Relaxed structures from a DFT study of interstitial O near the interface of SiO2 on Si0.75Ge0.25(001) strained to Si

They can include metastable forms and reference structures, such as a clean host or a free molecule. Learned potentials proposed many of the starting structures, and made any amorphous part.

A periodic cell (Ge20H6O70Si113), relaxed in r2SCAN:
209
Lattice="10.8886 0 0 0 10.8886 0 0.5327 0.1803 30.2467" pbc="T T T"
O 2.807 8.206 0.142
O 8.323 2.717 0.236
Si 4.393 4.121 0.634
Si 1.648 7.11 0.581
Si 3.932 9.326 0.616
Si 1.277 1.29 0.705
Si 7.444 7.389 0.749
Si 9.137 9.113 0.736
Si 7.246 1.574 0.751
Si 9.437 3.789 0.823
Si 2.801 5.425 1.837
Si 5.572 8.212 1.934
Si 2.824 0.05 1.958
Si 5.679 2.778 2.044
Si 8.314 5.534 1.954
Si 0.089 8.213 1.954
Si 8.285 10.86 2.085
Si 0.039 2.62 2.168
Si 4.194 6.786 3.249
Si 4.208 1.415 3.315
Si 1.49 4.084 3.31
Si 1.463 9.564 3.33
Si 6.994 4.162 3.387
Si 9.69 6.819 3.362
Si 6.841 9.565 3.397
Si 9.604 1.29 3.51
Si 2.86 8.183 4.644
Si 2.867 2.773 4.698
Ge 0.128 5.425 4.748
Ge 5.525 5.457 4.732
Si 8.285 8.201 4.696
Ge 5.498 0.036 4.78
Si 8.303 2.769 4.772
Ge 0.117 10.831 4.829
Ge 1.511 1.408 6.138
Si 4.181 4.091 6.146
Ge 1.522 6.846 6.12
Ge 6.932 6.856 6.132
Si 4.141 9.515 6.13
Ge 6.918 1.426 6.168
Si 9.651 4.078 6.169
Si 9.597 9.491 6.177
Si 11.007 2.743 7.54
Si 5.534 2.772 7.545
Si 8.289 5.448 7.511
Si 2.857 5.458 7.53
Si 5.53 8.209 7.516
Si 10.987 8.166 7.518
Si 2.832 10.888 7.525
Si 8.28 10.9 7.534
Si 4.175 1.392 8.871
Si 9.623 1.396 8.895
Si 1.509 4.074 8.885
Si 6.93 4.109 8.891
Si 4.185 6.849 8.897
Si 9.638 6.805 8.876
Si 1.454 9.53 8.873
Si 6.901 9.55 8.883
Si 8.276 8.179 10.212
Si 2.873 2.747 10.277
Si 8.285 2.771 10.275
Ge 10.996 5.409 10.255
Ge 5.547 5.462 10.285
Si 2.824 8.215 10.261
Ge 5.515 10.921 10.27
Ge 10.975 10.888 10.272
Si 9.568 9.515 11.621
Ge 1.518 1.37 11.679
Ge 6.881 1.446 11.691
Si 4.206 4.087 11.701
Si 9.646 4.078 11.69
Ge 1.493 6.801 11.661
Ge 6.949 6.856 11.693
Si 4.135 9.579 11.671
Si 11.012 2.714 13.037
Si 10.902 8.132 12.957
Si 5.516 8.257 12.997
Si 8.204 10.861 12.987
Si 8.324 5.447 13.074
Si 2.897 5.457 13.077
Si 2.841 10.903 13.149
Si 5.535 2.802 13.169
Si 9.616 1.282 14.274
Si 1.41 9.387 14.303
Si 1.553 4.031 14.381
Si 4.268 6.884 14.394
Si 9.455 6.995 14.434
Si 6.757 9.649 14.407
Si 7.006 4.137 14.505
Si 4.159 1.459 14.566
Si 10.908 10.707 15.577
Si 8.386 2.639 15.729
Si 2.777 8.114 15.728
Ge 5.802 5.732 15.837
O 10.198 6.426 15.765
Si 8.107 8.354 15.753
Si 3.023 3.001 15.959
Ge 5.514 10.98 15.954
Ge 0.46 5.1 16.152
O 1.14 0.774 16.312
Si 4.28 4.591 17.112
Si 3.921 9.595 17.109
Si 9.406 9.731 17.068
Si 7.315 1.146 17.187
Si 10.086 3.399 17.151
Si 1.961 6.514 17.273
O 2.33 2.581 17.444
Si 0.875 1.845 17.495
Ge 6.939 7.194 17.495
O 8.402 10.901 17.665
O 3.251 5.669 17.821
H 2.987 10.475 17.864
O 5.093 3.859 18.31
O 10.002 8.908 18.359
O 6.906 1.972 18.534
H 9.676 3.737 18.527
O 1.174 7.209 18.514
Si 5.324 8.549 18.612
O 0.498 1.025 18.836
Si 6.389 3.382 19.13
O 7.581 4.487 19.129
O 9.635 6.387 19.192
Si 10.658 7.66 19.168
Si 8.045 6.038 19.369
O 5.93 9.851 19.439
O 4.743 7.54 19.778
Si 11.009 1.181 20.398
O 5.896 3.145 20.634
O 9.406 1.135 20.704
O 11.025 8.156 20.664
O 0.723 2.592 20.875
Si 5.667 10.416 20.94
O 4.696 0.814 21.01
O 7.761 6.339 20.956
O 0.765 10.761 21.111
O 3.304 2.99 21.232
Si 4.571 7.688 21.385
Si 4.76 2.365 21.474
O 7.083 10.884 21.532
O 1.624 4.97 21.621
Si 10.955 9.412 21.677
Si 8.63 0.253 21.837
Si 1.821 3.35 21.779
O 3.05 7.288 21.764
O 4.954 9.219 21.781
O 9.38 9.71 21.937
O 5.538 6.687 22.196
Si 7.036 6.127 22.399
Si 2.359 6.062 22.564
O 7.016 4.571 22.872
O 5.242 2.542 23.012
O 0.805 9.085 23.063
O 8.736 1.015 23.251
O 1.555 2.822 23.28
O 3.516 5.234 23.338
O 7.72 6.988 23.59
O 1.369 6.628 23.702
Si 6.235 3.522 23.843
H 2.002 3.232 24.028
Si 0.682 7.988 24.234
O 10.04 7.664 24.532
Si 8.107 1.223 24.716
O 7.234 2.586 24.699
O 5.372 4.384 24.909
Si 3.945 5.126 24.884
Si 8.572 7.206 24.947
O 7.205 10.812 25.123
O 2.77 4.212 25.54
O 4.051 6.587 25.555
O 1.365 8.543 25.57
O 9.346 1.428 25.735
O 8.651 5.798 25.76
O 7.972 8.382 25.897
O 5.453 8.838 25.927
Si 6.895 9.572 26.133
H 2.802 10.575 26.052
O 0.763 2.709 26.372
Si 4.565 7.673 26.644
Si 2.151 9.419 26.677
Si 2.039 3.583 26.837
Si 10.168 2.238 26.859
O 9.353 3.602 27.208
Si 8.953 5.177 27.226
O 3.285 8.418 27.304
O 3.109 2.629 27.577
O 6.926 10.206 27.631
O 5.277 4.17 27.655
O 5.437 6.847 27.742
O 1.631 4.803 27.805
O 1.111 9.957 27.797
O 10.176 6.032 27.895
O 5.366 1.463 27.964
O 10.37 1.196 28.091
O 7.608 5.335 28.103
Si 4.561 2.834 28.251
Si 6.021 5.454 28.336
Si 6.153 0.248 28.707
Si 0.573 5.55 28.768
Si 11.028 10.775 28.799
O 9.909 9.761 29.403
O 1.366 6.76 29.491
O 5.104 10.206 29.523
H 7.692 7.341 29.56
O 7.22 0.95 29.69
O 4.412 3.127 29.839
O 10.908 4.479 29.835
O 5.738 5.39 29.937
H 2.326 2.416 29.96
O 0.952 0.35 30.113

A periodic cell (Ge20H6O70Si113, charge +1, net moment 1 μB), relaxed in r2SCAN:
209
Lattice="10.8886 0 0 0 10.8886 0 0.5327 0.1803 30.2467" pbc="T T T"
O 2.824 8.197 0.139
O 8.345 2.707 0.24
Si 4.416 4.12 0.624
Si 1.663 7.103 0.565
Si 3.943 9.322 0.603
Si 1.286 1.275 0.686
Si 7.261 1.568 0.741
Si 7.462 7.37 0.728
Si 9.147 9.101 0.715
Si 9.461 3.779 0.813
Si 2.825 5.42 1.832
Si 8.335 5.523 1.945
Si 0.105 8.207 1.944
Si 5.595 8.202 1.914
Si 2.836 0.04 1.951
Si 5.697 2.772 2.041
Si 8.308 10.847 2.076
Si 0.072 2.613 2.161
Si 4.221 6.778 3.229
Si 4.233 1.399 3.296
Si 1.524 4.071 3.296
Si 9.721 6.8 3.344
Si 1.486 9.55 3.314
Si 7.021 4.149 3.372
Si 6.87 9.545 3.378
Si 9.634 1.278 3.487
Si 2.89 8.171 4.637
Si 2.898 2.755 4.691
Ge 0.163 5.409 4.737
Ge 5.556 5.451 4.722
Si 8.319 8.179 4.684
Si 8.333 2.754 4.763
Ge 0.144 10.817 4.821
Ge 5.529 10.909 4.764
Ge 1.545 1.386 6.121
Ge 6.954 1.401 6.146
Si 4.221 4.072 6.124
Ge 1.561 6.824 6.101
Ge 6.976 6.833 6.116
Si 4.181 9.498 6.111
Si 9.694 4.054 6.15
Si 9.633 9.465 6.158
Si 0.156 2.717 7.537
Si 5.576 2.752 7.532
Si 2.9 5.439 7.518
Si 8.336 5.422 7.502
Si 0.143 8.143 7.509
Si 5.576 8.192 7.501
Si 2.872 10.866 7.516
Si 8.316 10.873 7.52
Si 4.213 1.375 8.849
Si 9.671 1.345 8.877
Si 1.549 4.058 8.864
Si 6.988 4.071 8.871
Si 4.249 6.82 8.868
Si 9.681 6.783 8.859
Si 1.508 9.497 8.858
Si 6.939 9.532 8.871
Ge 11.042 5.392 10.249
Si 2.901 8.189 10.239
Si 8.321 8.16 10.199
Si 2.914 2.733 10.26
Si 8.332 2.71 10.258
Ge 5.615 5.434 10.265
Ge 11.025 10.841 10.275
Ge 5.549 10.906 10.264
Ge 1.568 1.345 11.65
Si 9.7 4.014 11.649
Ge 1.586 6.771 11.623
Si 9.621 9.462 11.626
Ge 6.923 1.408 11.692
Si 4.271 4.061 11.664
Ge 7.008 6.832 11.673
Si 4.186 9.557 11.668
Si 11.016 8.092 12.936
Si 11.079 2.682 13.03
Si 2.969 5.416 13.048
Si 8.372 5.381 13.014
Si 5.572 8.224 12.99
Si 8.25 10.813 12.988
Si 2.883 10.901 13.14
Si 5.574 2.788 13.163
Si 9.617 1.293 14.248
Si 9.875 6.592 14.329
Si 1.415 9.441 14.304
Si 1.685 3.954 14.357
Si 4.281 6.891 14.373
Si 6.841 9.57 14.419
Si 7.009 4.169 14.488
Si 4.225 1.42 14.568
O 9.09 7.365 15.525
Si 10.867 10.739 15.604
Si 8.4 2.693 15.684
Ge 0.352 5.294 15.727
Si 2.813 8.187 15.682
Ge 5.79 5.762 15.851
Ge 5.605 10.946 15.942
Si 3.09 2.948 15.979
Si 8.005 8.455 16.082
O 1.046 0.887 16.298
Si 10.114 3.63 16.967
Si 4.213 4.643 17.107
Si 1.805 6.596 17.075
Si 3.913 9.676 17.087
Si 7.307 1.272 17.179
Si 9.352 9.904 17.22
O 2.332 2.601 17.443
Si 0.817 1.993 17.464
O 3.028 5.657 17.631
Ge 6.75 7.232 17.636
H 2.955 10.635 17.697
O 8.451 0.268 17.794
H 9.666 4.117 18.284
O 1.024 7.235 18.347
O 6.72 2.131 18.421
O 4.985 4.116 18.434
O 9.988 9.072 18.48
Si 5.154 8.597 18.696
O 0.352 1.194 18.789
Si 6.289 3.502 19.154
O 7.538 4.545 19.185
O 9.529 6.51 19.18
Si 10.61 7.729 19.16
Si 7.964 6.107 19.426
O 5.845 9.86 19.507
O 4.502 7.627 19.842
Si 10.939 1.242 20.378
O 5.843 3.15 20.647
O 11.085 8.152 20.646
O 9.347 1.178 20.728
O 0.67 2.629 20.895
O 7.726 6.403 21.013
Si 5.617 10.431 21.014
O 0.725 10.792 21.014
O 4.645 0.827 21.071
O 3.252 3.015 21.245
Si 4.704 2.387 21.499
Si 4.469 7.729 21.463
Si 10.956 9.438 21.626
O 7.05 10.893 21.57
O 1.57 4.997 21.659
Si 8.607 0.248 21.844
Si 1.772 3.376 21.802
O 2.963 7.346 21.891
O 4.92 9.237 21.873
O 9.37 9.708 21.862
O 5.462 6.683 22.183
Si 6.966 6.156 22.43
Si 2.279 6.082 22.629
O 6.976 4.592 22.873
O 5.188 2.575 23.034
O 0.793 9.131 23.027
O 8.746 0.961 23.281
O 1.513 2.833 23.299
O 3.451 5.249 23.376
O 7.614 7.016 23.639
Si 6.209 3.537 23.847
O 1.267 6.643 23.751
H 1.992 3.216 24.041
Si 0.618 8.05 24.212
O 9.954 7.786 24.468
Si 8.084 1.217 24.723
O 7.219 2.585 24.672
O 5.362 4.409 24.92
Si 3.922 5.128 24.905
Si 8.535 7.245 24.947
O 7.167 10.816 25.136
O 2.773 4.181 25.557
O 4.016 6.587 25.582
O 1.294 8.601 25.556
O 8.704 5.832 25.741
O 9.304 1.434 25.764
O 7.93 8.379 25.942
O 5.413 8.853 25.948
H 2.791 10.594 26.027
Si 6.86 9.578 26.144
O 0.744 2.696 26.385
Si 4.521 7.688 26.656
Si 2.118 9.451 26.652
Si 2.021 3.57 26.843
Si 10.14 2.25 26.869
O 9.345 3.628 27.212
Si 8.949 5.204 27.211
O 3.23 8.433 27.293
O 3.083 2.624 27.609
O 6.914 10.212 27.642
O 5.241 4.188 27.658
O 1.611 4.811 27.786
O 5.385 6.87 27.773
O 1.1 10.007 27.786
O 10.154 6.049 27.929
O 5.365 1.483 27.964
O 7.579 5.368 28.049
O 10.336 1.224 28.12
Si 4.545 2.843 28.252
Si 5.999 5.474 28.32
Si 6.145 0.264 28.701
Si 0.568 5.554 28.759
Si 11.009 10.795 28.793
O 9.903 9.756 29.389
O 1.374 6.756 29.488
H 7.716 7.314 29.541
O 5.093 10.227 29.521
O 7.217 0.954 29.692
O 4.415 3.126 29.848
O 10.933 4.473 29.837
H 2.34 2.386 29.933
O 5.763 5.386 29.935
O 0.923 0.346 30.129

A periodic cell (Ge20H6O70Si113), relaxed in r2SCAN:
209
Lattice="10.8886 0 0 0 10.8886 0 0.5327 0.1803 30.2467" pbc="T T T"
O 2.819 8.192 0.149
O 8.333 2.701 0.238
Si 4.404 4.114 0.631
Si 1.662 7.098 0.592
Si 3.94 9.315 0.622
Si 1.284 1.275 0.708
Si 7.454 7.373 0.745
Si 9.143 9.099 0.734
Si 7.252 1.562 0.755
Si 9.447 3.772 0.824
Si 2.814 5.411 1.842
Si 8.32 5.515 1.948
Si 5.583 8.196 1.931
Si 2.828 0.033 1.963
Si 5.682 2.763 2.043
Si 0.095 8.197 1.956
Si 8.291 10.842 2.085
Si 0.048 2.604 2.172
Si 4.215 1.395 3.315
Si 1.501 4.065 3.311
Si 4.206 6.769 3.251
Si 1.47 9.546 3.334
Si 7 4.143 3.384
Si 9.698 6.792 3.356
Si 6.852 9.541 3.397
Si 9.613 1.269 3.509
Si 2.869 8.163 4.645
Si 2.872 2.748 4.698
Ge 0.133 5.402 4.747
Ge 5.532 5.434 4.732
Si 8.294 8.167 4.691
Si 8.306 2.745 4.767
Ge 0.122 10.81 4.831
Ge 5.504 10.897 4.777
Ge 1.517 1.385 6.143
Si 4.183 4.065 6.141
Ge 1.527 6.826 6.116
Ge 6.941 6.826 6.133
Si 4.152 9.489 6.134
Ge 6.926 1.395 6.161
Si 9.656 4.048 6.166
Si 9.609 9.451 6.168
Si 5.535 2.739 7.532
Si 11.003 2.712 7.545
Si 2.852 5.43 7.52
Si 8.299 5.417 7.51
Si 11.004 8.145 7.527
Si 5.537 8.174 7.519
Si 8.283 10.847 7.511
Si 2.839 10.861 7.526
Si 9.632 1.316 8.872
Si 4.177 1.367 8.868
Si 1.497 4.061 8.883
Si 6.935 4.064 8.874
Si 4.18 6.813 8.889
Si 9.648 6.78 8.871
Si 1.478 9.506 8.893
Si 6.915 9.512 8.883
Si 8.268 2.666 10.219
Si 8.299 8.149 10.217
Si 2.86 2.726 10.259
Ge 5.541 5.415 10.257
Ge 10.99 5.395 10.271
Si 2.846 8.183 10.28
Ge 5.512 10.877 10.256
Ge 10.994 10.855 10.3
Si 9.624 3.966 11.599
Ge 1.524 1.378 11.702
Ge 6.868 1.383 11.69
Si 4.189 4.054 11.68
Ge 1.503 6.786 11.688
Ge 6.941 6.814 11.651
Si 9.597 9.468 11.652
Si 4.167 9.551 11.699
Si 8.121 5.173 12.904
Si 5.581 8.23 13.012
Si 10.988 8.161 13.026
Si 8.235 10.83 12.986
Si 5.434 2.689 13.134
Si 11.025 2.748 13.061
Si 2.922 5.442 13.072
Si 2.861 10.902 13.151
O 9.032 5.822 14.082
Si 9.617 1.289 14.257
Si 1.462 9.458 14.35
Si 6.845 4.004 14.443
Si 1.556 4.106 14.428
Si 4.287 6.886 14.385
Si 6.916 9.536 14.442
Si 4.147 1.396 14.602
Si 9.897 7.011 14.757
Si 10.935 10.788 15.613
Si 8.382 2.685 15.673
Si 2.853 8.177 15.731
Ge 5.827 5.728 15.807
Si 8.326 8.332 15.901
Ge 5.633 10.947 15.921
Si 3.031 3.023 15.969
Ge 0.364 5.483 15.967
O 1.096 0.965 16.291
Si 10.075 3.686 16.966
Si 4.279 4.635 17.106
Si 4.013 9.638 17.105
Si 7.36 1.216 17.181
Si 1.948 6.615 17.245
Si 9.475 9.842 17.177
Si 0.805 2.067 17.448
O 2.306 2.706 17.468
Ge 6.99 7.179 17.502
O 8.454 0.121 17.732
O 3.192 5.688 17.76
H 3.076 10.56 17.809
H 9.619 4.003 18.33
O 5.093 3.987 18.354
O 6.864 2.044 18.493
O 1.202 7.277 18.534
O 10.077 9.028 18.473
Si 5.384 8.574 18.619
O 11.21 1.243 18.758
Si 6.382 3.441 19.144
O 7.605 4.512 19.196
O 9.651 6.472 19.217
Si 10.7 7.724 19.223
Si 8.07 6.067 19.406
O 5.985 9.872 19.458
O 4.803 7.554 19.774
Si 10.945 1.285 20.35
O 5.885 3.157 20.638
O 9.359 1.237 20.732
O 11.077 8.178 20.728
O 0.705 2.66 20.863
Si 5.673 10.448 20.948
O 4.68 0.831 20.999
O 7.79 6.376 20.99
O 0.727 10.831 20.983
O 3.29 3.015 21.237
Si 4.6 7.708 21.379
Si 4.744 2.382 21.471
O 1.621 5.021 21.605
Si 10.962 9.502 21.65
O 7.065 10.946 21.57
O 3.071 7.32 21.727
Si 8.617 0.313 21.85
Si 1.808 3.401 21.772
O 4.969 9.24 21.78
O 9.379 9.774 21.886
O 5.551 6.707 22.21
Si 7.048 6.146 22.421
Si 2.349 6.123 22.54
O 7.015 4.585 22.882
O 5.227 2.558 23.01
O 0.804 9.239 23.058
O 8.745 1.028 23.285
O 1.526 2.878 23.271
O 3.481 5.288 23.344
O 1.346 6.74 23.638
O 7.732 7.003 23.612
Si 6.22 3.537 23.843
H 1.98 3.276 24.022
Si 0.685 8.101 24.198
O 10.042 7.779 24.511
Si 8.09 1.238 24.738
O 7.21 2.597 24.707
O 5.35 4.408 24.896
Si 3.922 5.15 24.882
Si 8.604 7.248 24.951
O 7.188 10.822 25.135
O 2.754 4.22 25.53
O 1.396 8.617 25.535
O 4.027 6.599 25.574
O 9.317 1.443 25.77
O 8.736 5.838 25.754
O 7.971 8.394 25.916
O 5.448 8.839 25.936
Si 6.888 9.578 26.142
H 2.833 10.626 26.095
O 0.759 2.702 26.374
Si 4.551 7.685 26.657
Si 2.162 9.461 26.679
Si 2.033 3.584 26.83
Si 10.162 2.251 26.877
O 9.367 3.628 27.218
Si 8.972 5.205 27.226
O 3.275 8.44 27.311
O 3.111 2.635 27.566
O 5.281 4.171 27.649
O 6.922 10.206 27.641
O 1.622 4.804 27.796
O 5.413 6.853 27.76
O 1.098 9.977 27.787
O 10.177 6.05 27.937
O 5.364 1.464 27.966
O 10.364 1.214 28.113
O 7.601 5.365 28.059
Si 4.561 2.837 28.245
Si 6.02 5.46 28.328
Si 6.148 0.249 28.713
Si 0.581 5.544 28.782
Si 11.022 10.782 28.804
O 9.908 9.759 29.402
O 1.386 6.744 29.503
O 5.1 10.208 29.529
H 7.7 7.327 29.556
O 7.219 0.948 29.693
O 4.409 3.131 29.832
O 10.927 4.459 29.842
O 5.761 5.375 29.934
H 2.338 2.395 29.959
O 0.952 0.339 30.121

A periodic cell (Ge20H6O70Si113), relaxed in r2SCAN:
209
Lattice="10.8886 0 0 0 10.8886 0 0.5327 0.1803 30.2467" pbc="T T T"
O 2.844 8.227 0.104
O 8.361 2.746 0.217
Si 4.441 4.139 0.648
Si 1.681 7.14 0.55
Si 3.961 9.352 0.585
Si 1.306 1.32 0.688
Si 7.288 1.604 0.739
Si 7.491 7.405 0.722
Si 9.181 9.125 0.719
Si 9.471 3.813 0.815
Si 2.84 5.453 1.805
Si 2.865 0.075 1.925
Si 8.36 5.559 1.935
Si 0.141 8.239 1.932
Si 5.618 8.24 1.889
Si 5.737 2.804 2.043
Si 8.34 10.885 2.05
Si 0.087 2.653 2.151
Si 4.248 6.811 3.206
Si 4.263 1.43 3.279
Si 1.547 4.11 3.278
Si 9.754 6.835 3.328
Si 1.521 9.588 3.3
Si 6.898 9.587 3.35
Si 7.056 4.187 3.371
Si 9.66 1.308 3.477
Si 2.928 8.209 4.602
Si 8.357 8.229 4.639
Ge 5.562 0.055 4.735
Si 2.933 2.798 4.651
Si 8.371 2.79 4.739
Ge 0.196 5.449 4.713
Ge 5.586 5.492 4.693
Ge 0.182 10.859 4.788
Ge 1.584 1.433 6.083
Ge 6.988 1.438 6.12
Si 4.252 4.111 6.093
Si 9.728 4.095 6.125
Ge 1.6 6.866 6.073
Ge 7.013 6.891 6.069
Si 4.217 9.535 6.083
Si 9.676 9.505 6.124
Si 8.377 5.49 7.437
Si 0.203 2.762 7.489
Si 5.613 2.796 7.483
Si 2.94 5.481 7.475
Si 0.189 8.191 7.467
Si 5.623 8.237 7.457
Si 2.908 10.916 7.461
Si 8.361 10.908 7.471
Si 4.248 1.417 8.8
Si 9.718 1.387 8.818
Si 1.589 4.103 8.825
Si 7.024 4.149 8.794
Si 9.726 6.835 8.814
Si 4.298 6.862 8.823
Si 1.563 9.545 8.816
Si 6.995 9.567 8.833
Si 8.391 2.807 10.134
Ge 5.603 0.068 10.187
Si 2.956 2.777 10.204
Ge 0.204 5.455 10.193
Ge 5.656 5.478 10.215
Si 2.974 8.243 10.182
Si 8.366 8.187 10.165
Ge 11.062 10.876 10.209
Ge 6.961 1.547 11.536
Ge 1.608 1.378 11.58
Si 4.303 4.114 11.619
Si 9.741 4.075 11.573
Ge 1.647 6.835 11.563
Si 9.663 9.507 11.578
Si 4.299 9.581 11.616
Ge 7.063 6.838 11.651
Si 8.282 0.094 12.793
Si 0.247 2.764 12.923
Si 11.078 8.132 12.892
Si 8.405 5.369 13
Si 3.038 5.496 13.001
Si 5.684 8.261 12.983
Si 2.972 10.933 13.015
Si 5.64 2.856 13.085
Si 9.661 1.4 14.114
Si 1.546 9.495 14.209
Si 1.714 4.03 14.267
Si 9.927 6.586 14.271
Si 6.986 9.731 14.277
Si 4.292 1.448 14.423
Si 4.367 6.93 14.379
Si 7.045 4.163 14.528
Si 10.696 10.57 15.279
O 9.113 7.446 15.413
Si 8.877 9.077 15.458
Si 2.797 8.15 15.646
Si 8.367 2.557 15.695
Ge 0.307 5.222 15.707
Si 3.05 2.875 15.819
Ge 5.564 10.908 15.823
Ge 5.853 5.82 15.938
O 11.09 0.253 16.772
O 2.144 2.055 16.941
Si 10.09 3.495 16.922
Si 1.723 6.565 17.036
Si 3.926 9.615 17.031
Si 4.154 4.612 17.1
Si 7.172 1.116 17.198
Si 0.62 1.694 17.404
O 2.94 5.61 17.605
H 2.989 10.605 17.624
Si 8.403 9.237 17.656
Ge 6.852 7.323 17.843
O 7.974 10.794 17.982
H 9.668 3.984 18.25
O 0.908 7.236 18.282
O 6.624 2.105 18.361
O 4.869 4.059 18.458
O 9.655 8.835 18.636
Si 5.074 8.556 18.744
O 0.527 1.425 18.984
Si 6.178 3.428 19.163
Si 10.509 7.567 19.205
O 7.431 4.461 19.258
O 9.546 6.253 19.263
Si 7.945 5.991 19.521
O 5.684 9.842 19.582
O 4.296 7.638 19.857
Si 10.922 1.192 20.486
O 5.728 3.014 20.641
O 9.303 1.052 20.692
O 11.053 8.032 20.659
O 0.681 10.677 21.007
O 7.793 6.322 21.112
Si 5.54 10.348 21.114
O 4.558 0.725 21.25
O 0.523 2.492 21.288
O 3.153 2.908 21.318
Si 4.388 7.645 21.476
Si 4.619 2.306 21.572
Si 10.915 9.327 21.627
O 7.004 10.794 21.609
Si 8.571 0.151 21.838
O 1.504 4.885 21.835
O 9.33 9.606 21.875
Si 1.726 3.267 22.011
O 2.903 7.251 21.959
O 4.89 9.118 21.959
O 5.425 6.564 22.077
Si 6.922 6.093 22.456
Si 2.25 5.999 22.738
O 6.953 4.528 22.881
O 0.763 9.031 23.029
O 5.137 2.557 23.086
O 8.752 0.903 23.254
O 3.473 5.201 23.438
O 1.643 2.756 23.536
O 7.469 6.976 23.703
Si 6.2 3.488 23.874
O 1.27 6.581 23.879
H 2.155 3.197 24.222
Si 0.558 7.987 24.242
O 9.88 7.705 24.391
Si 8.124 1.182 24.707
O 7.229 2.529 24.66
O 5.401 4.376 24.969
Si 3.969 5.109 24.962
Si 8.475 7.201 24.953
O 7.221 10.78 25.139
O 2.821 4.182 25.633
O 4.08 6.588 25.584
O 1.153 8.583 25.607
O 9.359 1.442 25.72
O 8.675 5.791 25.737
H 2.748 10.529 25.911
O 7.934 8.347 25.97
O 5.425 8.878 25.982
Si 6.888 9.57 26.171
O 0.759 2.726 26.441
Si 2.079 9.436 26.624
Si 4.532 7.702 26.67
Si 10.147 2.253 26.869
Si 2.043 3.58 26.908
O 9.319 3.611 27.209
Si 8.945 5.191 27.215
O 3.201 8.42 27.248
O 3.099 2.62 27.661
O 5.234 4.22 27.677
O 6.958 10.233 27.65
O 1.653 4.841 27.826
O 5.387 6.897 27.8
O 1.139 10.06 27.782
O 5.406 1.51 27.944
O 10.17 6.038 27.89
O 10.314 1.218 28.109
O 7.584 5.383 28.059
Si 4.573 2.855 28.275
Si 6.006 5.497 28.344
Si 6.174 0.291 28.7
Si 0.578 5.587 28.764
Si 11.028 10.817 28.796
O 9.945 9.758 29.382
O 1.361 6.81 29.476
H 7.759 7.349 29.531
O 5.108 10.252 29.493
O 7.236 0.985 29.691
O 10.94 4.507 29.832
H 2.359 2.438 29.941
O 4.471 3.125 29.87
O 5.783 5.409 29.952
O 0.939 0.4 30.116
